DFT results

[DFT-PBEsol] Zr2CO (space group No. 166), neutral C-site vacancy, 28-atom cell, from the pure elements: E_f = 2.84 eV
[HSE06@PBE] Ge2SeTe (space group No. 26), 2D sheet, 1 layer: VBM depth below vacuum = 4.45 eV
[mBJ] PbF2 (space group Fm-3m), S substituting for F, 1 in 16: net spin magnetic moment per cell = 1 μ_B, maximum spin magnetic moment on a single atom = 0.473 μ_B
[MACE-MPA-0 (machine-learned potential)] Mg5ZnO6 (space group C2/m), neutral Mg vacancy (site 3 of 3), 24-atom cell, from the pure elements: E_f = 7.14 eV
[DFT-PBE] AlGa2P2Sb (11-20) surface (space group No. 156), 4.1 Å film: EA = 3.66 eV
[PET-OMat-S (machine-learned potential)] KBiO3 (space group R-3c): V/N = 15.5 A^3/atom
[DFT-PBE] open-framework silicon (Si24), (001) face, 12.7 Å film, hydrogen-capped: EA = 3.86 eV
[DFT-PBEsol] Ti2NiCoO6 (space group No. 146), neutral Ti-site vacancy (site 2 of 2), 40-atom cell, from the pure elements (remark: not the ground state; doubtful): E_f = 7.33 eV
[MACE-MPA-0 (machine-learned potential)] AlNb2C MAX phase (10-10) surface, 10.8 Å film: surface formation energy = 2.56 J m-2
[PET-OMat-S (machine-learned potential)] Ti2SiGe (space group No. 187): softest optical mode frequency at q = 0 (negative if unstable) = 178.1 cm⁻¹
[WC] Nb5Se2S2 (space group C2/m), (001) surface, 20.8 Å film: work function φ = 3.41 eV
[DFT-r2SCAN] cubic zirconium nitride (001) surface, 13.8 Å film (remark: doubtful: it includes the strain energy of another functional's geometry): surface formation energy = 1.55 J m-2
[revPBE] molybdenum (111) surface, 5.5 Å film: work function φ = 3.34 eV [measured: work function = 4.3 eV (single crystal, (111) face, thermionic emission)]
[optB88-vdW] CaSiTe3 (space group No. 160), 2D sheet, 1 layer (remark: doubtful): work function φ = 4.93 eV
[DFT-PBE] TaReSi4 (space group C2/m), (110) surface, 9.0 Å film: surface formation energy = 1.82 J m-2
[PET-MAD-S 1.6 (machine-learned potential)] Al8Cu2PtIr (space group No. 89): B0 = 124 GPa